First-principles data

Formula, Symmetry, measured, Functional, Result
triclinic KAg7Cd4Si4S16, P1, -, r2SCANh, ρ_calc 4.26 g/cm³; ΔE vs. competing phases 28 meV atom⁻¹
Na3Au3Bi2, R-3m, -, r2SCAN+rVV10, ρ_calc 8.92 g/cm³; ΔE vs. competing phases 22 meV atom⁻¹; cohesive energy per atom 2.80 eV/atom; density of states at the Fermi level 0.04 per eV per atom
hexagonal CaCoOS, P63mc, -, r2SCAN+U, ρ_calc 3.58 g/cm³
orthorhombic NbMoNi6, Pmm2, -, DFT-r2SCAN, ρ_calc 9.53 g/cm³; ΔE vs. competing phases -3 meV atom⁻¹; cohesive energy per atom 5.17 eV/atom; density of states at the Fermi level 0.67 per eV per atom
rhombohedral barium carbonate, R3m, BaCO3 (Pnma): density = 4.3 g/cm³ (synthetic), DFT-r2SCAN, ρ_calc 4.37 g/cm³; ΔE vs. competing phases 21 meV atom⁻¹; cohesive energy per atom 6.04 eV/atom
tetragonal La16Pd15ZnSb32, I-42m, -, r2SCAN+rVV10, ρ_calc 7.89 g/cm³; ΔE vs. competing phases 9 meV atom⁻¹; cohesive energy per atom 4.51 eV/atom; density of states at the Fermi level 0.60 per eV per atom
tetragonal MgZr3N4, I4/mmm, -, DFT-PBEsol, ρ_calc 6.41 g/cm³; ΔE vs. competing phases 12 meV atom⁻¹; density of states at the Fermi level 0.22 per eV per atom
orthorhombic strontium pyroantimonate, Imma, -, DFT-r2SCAN, ρ_calc 5.87 g/cm³; ΔE vs. competing phases -52 meV atom⁻¹; cohesive energy per atom 4.93 eV/atom
orthorhombic Ti3Mo2Si3, Amm2, -, r2SCAN+rVV10, ρ_calc 5.95 g/cm³; ΔE vs. competing phases 92 meV atom⁻¹; cohesive energy per atom 5.79 eV/atom; density of states at the Fermi level 0.59 per eV per atom
AgAu8, I4/mmm, -, DFT-r2SCAN, ρ_calc 17.76 g/cm³; ΔE vs. competing phases -2 meV atom⁻¹; cohesive energy per atom 3.36 eV/atom; density of states at the Fermi level 0.26 per eV per atom
orthorhombic Gd3Tl5, Cmcm, -, DFT-r2SCAN, ρ_calc 11.40 g/cm³; ΔE vs. competing phases -10 meV atom⁻¹; cohesive energy per atom 3.21 eV/atom; density of states at the Fermi level 0.53 per eV per atom
orthorhombic NdZrIr, Pnma, -, DFT-r2SCAN, ρ_calc 10.07 g/cm³; ΔE vs. competing phases -24 meV atom⁻¹; density of states at the Fermi level 0.71 per eV per atom
trigonal Cu3In2, P-3m1, -, DFT-r2SCAN, ρ_calc 8.40 g/cm³; ΔE vs. competing phases 45 meV atom⁻¹; cohesive energy per atom 3.30 eV/atom; density of states at the Fermi level 0.23 per eV per atom
tetragonal RhPt3, I4/mmm, -, DFT-r2SCAN, ρ_calc 18.93 g/cm³; ΔE vs. competing phases -1 meV atom⁻¹; density of states at the Fermi level 1.26 per eV per atom
monoclinic W3Al4Ge2, C2, -, DFT-r2SCAN, ρ_calc 9.90 g/cm³; ΔE vs. competing phases 39 meV atom⁻¹; cohesive energy per atom 5.20 eV/atom; density of states at the Fermi level 0.28 per eV per atom
tetragonal rubidium uranate, I4/mmm, -, DFT-r2SCAN, ρ_calc 5.92 g/cm³; ΔE vs. competing phases -90 meV atom⁻¹; cohesive energy per atom 5.46 eV/atom